{"formula": "bare (111) surface of cubic bixbyite In2O3", "case": "surface In atom (bonded to 5 O, and to S of the adsorbate; 0.8 Å below the adsorbate-free surface's top heavy atom; one of 2 alike) beside reacted EtSH (split into C2H5S (on In) and H (on O)), adsorbed at a surface density of 0.56 × 10¹⁴ per cm²", "xc": "r²SCAN ΔSCF on r²SCAN+rVV10 geometries", "remark": "its lab check passed, but had no case like this; its calibration, in a metal, may not carry over; other products may be lower", "In 3d5/2 binding energy (referenced to the vacuum level of the adsorbate-free surface, calibrated to one measured line) [eV]": 449.41}
{"formula": "clean TiN(100) surface", "case": "ordered monolayer of the alkyne C10H18 (R-C≡CH → RCC* + ½ H2, R = octyl)", "xc": "r²SCAN+rVV10 on rev-vdW-DF2 geometries", "remark": "not checked against measurements; a small difference, which magnifies errors", "incremental reaction energy per added molecule (3.20 → 3.74 nm⁻², negative if exothermic) [eV]": -1.2, "incremental reaction energy per added molecule (3.74 → 4.48 nm⁻², negative if exothermic) [eV]": -1.1}
{"formula": "the reaction CH3C(CH)NCHC* → CH3C(CH)N* + CHC* on Si-terminated CoSi2(111)", "xc": "harmonic transition-state theory on rev-vdW-DF2", "remark": "this method missed its lab check on barriers", "log10 k_f(200 °C) in s⁻¹": -0.5, "log10 k_f(300 °C) in s⁻¹": 2.1, "log10 k_f(400 °C) in s⁻¹": 3.9, "log10 of the site-normalized backward rate constant in s⁻¹ at unit coverages, 300 °C": 3.3}
{"formula": "Si–N bond cleavage by HF together with H3O⁺ in the silicon nitride cluster model SiH(OH)2-NHSiH3 in aqueous solution", "case": "reactants plus 3 explicit H2O, preformed etchant complex conc. 1 M, associative mechanism", "xc": "ωB97M-V/SMD//B3LYP-D4", "remark": "this method missed its lab check", "ΔG of the reactant complex vs. separated reactants (25 °C) [kJ mol⁻¹]": 20.5, "Gibbs free energy of the first transition state (Si-F bond formation and H transfer) relative to the separated reactants at 25 °C [kJ mol⁻¹]": 24.5, "Gibbs free energy change for forming the intermediate adduct from the separated reactants at 25 °C [kJ mol⁻¹]": -29.1, "Gibbs free energy of TS2 (Si–N bond cleavage) relative to the separated reactants at 25 °C [kJ mol⁻¹]": -21.2, "product-complex free energy at 25 °C, referenced to the free reactants [kJ mol⁻¹]": -67.0}